First-principles data

Ru(0001) (clean surface), surface Ru atom (bonded to 9 Ru, and to F of the adsorbate; level with the adsorbate-free surface's top heavy atom; one of 9 alike) beside reacted ClF3 (split into Cl (on Ru) and 3 × F (on Ru)), 0.99 nm⁻² coverage by PBEsol ΔSCF on r²SCAN+rVV10 geometries (remark: its lab check passed, but had no case like this; other products may be lower) -> core-level Ru 3d5/2 binding energy (from the Fermi level, calibrated to one measured line) 279.77 eV, core-level Ru 3d5/2 binding-energy shift (relative to the substrate's own line) -0.23 eV
gaseous AlH(nBu), name: butylhydridoaluminium by PBE0-D3(BJ)//ωB97X-D3(BJ) (remark: not checked against measurements) -> vertical ionization energy 7.01 eV, vertical electron affinity 0.44 eV, adiabatic electron affinity 0.85 eV, anion vertical detachment energy 1.13 eV
gaseous Sn(OH)3 by PBE0-D3(BJ) -> dipole moment 1.90 D, HOMO energy -6.86 eV, theoretical HOMO-LUMO gap 2.94 eV, zero-point energy 100.0 kJ/mol, standard entropy at 298 K 361 J/(mol K), harmonic wavenumber of the strongest infrared band 3885 cm-1
Sn⁻ production from gas-phase SnI by electron attachment with I atom loss by ωB97M-V//ωB97X-D3(BJ) (remark: not checked against measurements) -> thermochemical threshold energy at 0 K 1.55 eV
substitutional Cu on the Ti site in amorphous Ti42C17N41, average over sites by RPBE on r²SCAN geometries (remark: not checked against measurements; a learned potential made the glass) -> substitution energy (against bulk Cu and bulk Ti) 3.50 eV
OH-covered SiO2 (0001) surface (α-quartz model) with 9.7 silanediol-type hydroxyls per nm², counted as OH, etch step (*O)2SiF2 + HF(g) → (*O)SiF3 + *OH (HF breaking the Si-O back bond), A = 1.44 nm² per surface cell by r²SCAN+rVV10 (remark: this method missed its lab check on barriers; a higher saddle may lie on the way) -> activation barrier (from the adsorbed state) 1.48 eV, transition-state energy (relative to the separated reactants) 0.78 eV, reverse barrier 0.97 eV
AlN, Li in an interstitial position (Li_i), charge state +1, free-carrier scattering neglected, defect concentration 1 × 10²⁰ cm⁻³ by r²SCAN + T-matrix and Boltzmann transport (remark: this method missed its lab check on dopants that give free carriers; the defect's scattering is probably a little low) -> lattice thermal conductivity at 300 K (perpendicular to c) 249 W/(m K), lattice thermal conductivity at 300 K (along c) 230 W/(m K)
gaseous methanethiol (MeSH), C atom (bonded to 3 H and S), isolated, in vacuum by HSE06 ΔSCF on r²SCAN+rVV10 geometries -> core-level C 1s binding energy (from the vacuum level, calibrated to one measured line) 291.60 eV, core-level C 1s binding-energy shift (relative to C bonded to 4 H in gaseous CH4) 0.76 eV
gas-phase reaction Pd(iPr-amd)2 → Pd(iPr-amd) + iPr-amd, iPr-amd: N,N'-diisopropylacetamidinato by ωB97M(2)//PBE0-D3(BJ) (remark: not checked against measurements) -> bond dissociation enthalpy at 298 K 340.4 kJ/mol
Ta(CH2)(CH3)2Cl2(ads) → Ta(CH3)2Cl2(ads) + CH2(ads) on TaSi2(10-12) with Si termination by harmonic transition-state theory on rev-vdW-DF2 (remark: this method missed its lab check on barriers; the surface itself rearranges; the barrier may be far too high, as the path may not begin at the reactant's lowest pose) -> log10 of the backward rate constant in s⁻¹ (300 °C, per site at unit coverages) 2.7
thermal atomic layer deposition of iridium on the Ir(211) surface from CpIr(η4-C4H6) followed by NH3, doses: 10 Pa for 2 s then 100 Pa for 10 s, with 5 s purges by a mean-field microkinetic model on r²SCAN+rVV10//rev-vdW-DF2 (worse than guessing on published processes) (remark: this model missed its lab check; every site acts as a step edge in the model; the precursor already loosens a ligand as it lands; the model has no sink for the precursor's carbon, so any that stays limits growth; near this end, a gap in growth may be false, as a full layer can jam in the model) -> lowest temperature of the ALD window (scanned from 50 to 400 °C) 400 °C
H-passivated Si(001)-(2×1) with one C atom immediately below the reaction site, reaction Si2H6(g) + H* → SiH3* + SiH4(g) (exchange with a surface group; the molecule's Si atom gives one of its own H atoms to the leaving group, and takes the surface's) at a surface Si atom, lateral cell area of 2.36 nm² by ωB97M-V//r²SCAN+rVV10 (remark: not checked against measurements) -> adsorption energy before reaction (negative if bound) -0.44 eV, reaction energy (from the separated reactants to the separated products) -0.21 eV, reaction energy (from the separated reactants to the adsorbed products, before desorption) -0.43 eV, desorption energy of the gaseous product 0.22 eV
aqueous conversion of [Al(C6H5O2)(H2O)4]²⁺ (octahedral, singlet, ligand bound by 1 phenolic O and 1 phenolic OH, protonated at coordinated phenolic O) to [Al(C6H5O2)(H2O)5]²⁺ (octahedral, singlet, ligand bound by 1 phenolic O, protonated at phenolic O), balanced by liquid water; ligand, in any protonation state: catecholate by PBE0-D3(BJ)/SMD//B3LYP-D4 with no outer waters (remark: not checked against measurements) -> standard Gibbs energy change at 25 °C 6.8 kJ/mol
bare TiN(100), reaction Ru(tmm)(CO)3 → Ru(tmm)(CO)2* + CO* (Ru(tmm)(CO)3 = tricarbonyl(trimethylenemethane)ruthenium) at a full inhibitor layer of acetic acid (bound by AcOH → C2H3O2* + ½ H2; 5.6 per nm²), less one molecule per cell,, 1.78 nm² cell, gas at 10 Pa by transition-state theory on optB88-vdW//r²SCAN+rVV10 (remark: not checked against measurements; no saddle was found; the product can fall back, so it assumes a further step that takes 1 s; the products lie above the transition state; with estimated vibrations) -> log10 of the net rate per site in s⁻¹, ignoring competing reactions (150 °C) -11.1, log10 of the net rate per site in s⁻¹, ignoring competing reactions (250 °C) -11.3, log10 of the net rate per site in s⁻¹, ignoring competing reactions (350 °C) -11.6
polar orthorhombic Hf0.5Zr0.5O2 whose cation sites are 3.12% Ga and 3.12% Sc, with 1.56% of the O sites vacant to compensate, σ = 0, Hf15Zr15GaScO63 SQS (one configuration), homogeneous P reversal through P4_2/nmc by PBEsol (remark: the same calculation in r2SCAN+rVV10 missed its lab check; real films switch at far lower fields) -> intrinsic coercive field from the path's steepest slope (forward) 10.5 MV/cm, intrinsic coercive field from the path's steepest slope (backward) 6.8 MV/cm
gas-phase reaction CH3CH2OH + Si(NH2)4 → NH3 + Si(NH2)3(OCH2CH3), second reactant: a molecular model of an amino group; surface modeled: silicon nitride by transition-state theory with Eckart tunneling on ωB97M-V//ωB97X-D3(BJ) (remark: not checked against measurements) -> log10 of the rate constant in cm³ molecule⁻¹ s⁻¹ (100 °C, high-pressure limit) -23.8, log10 of the rate constant in cm³ molecule⁻¹ s⁻¹ (200 °C, high-pressure limit) -22.0, log10 of the rate constant in cm³ molecule⁻¹ s⁻¹ (300 °C, high-pressure limit) -20.7, log10 of the rate constant in cm³ molecule⁻¹ s⁻¹ (400 °C, high-pressure limit) -19.8